DFT results

1. ReBa2RbN4 (space group Pmn21): r2SCAN shifted to the HSE06 gap refractive index n_a at 589 nm 2.39, RI at 589 nm (along b) 2.35, n_c(589 nm) 2.36
2. ZnRb4Si2O7 (space group P-1): r2SCAN shifted to the HSE06 gap refractive index n for 589 nm light polarised at 26° to the c axis 1.58, n (λ = 589 nm, E at 17° to a) 1.59, refractive index at 589 nm for light polarized at 46° to b 1.61
3. Rb3LiPa2S6 (space group C2/m): r2SCAN+rVV10 shifted to the HSE06 gap refractive index along c* at a wavelength of 589 nm 2.14, refractive index n_a at 589 nm 2.25, RI at 589 nm (along b) 2.25
4. VCuO3F (space group P-1): r2SCAN shifted to the HSE06 gap refractive index at 589 nm for light polarized at 33° to b 2.14, n (λ = 589 nm, E at 33° to a) 2.38, refractive index n for 589 nm light polarised at 5° to the c axis 2.53
5. NpPb2NaBr8 (space group P2/m): r2SCAN+rVV10 shifted to the HSE06 gap refractive index n for 589 nm light polarised at 15° to the c axis 1.99, RI at 589 nm (along b) 2.01, n (λ = 589 nm, E at 15° to a) 2.02
6. bismuth(V) fluoride (space group C2/c): r2SCAN+rVV10 shifted to the HSE06 gap n_c(589 nm) 1.60, RI at 589 nm (along b) 1.68, n(589 nm) for E ⊥ bc 1.71
7. SnCoLi2S4 (space group Pc): r2SCAN shifted to the HSE06 gap refractive index along c* at a wavelength of 589 nm 2.23, n (λ = 589 nm, E at 4° to a) 2.26, refractive index at 589 nm for light polarized at 4° to b 2.27
8. C9H11N3O4 (space group P21): r2SCAN+rVV10 shifted to the HSE06 gap n (λ = 589 nm, E at 23° to a) 1.52, refractive index n for 589 nm light polarised at 12° to the c axis 1.88, RI at 589 nm (along b) 2.02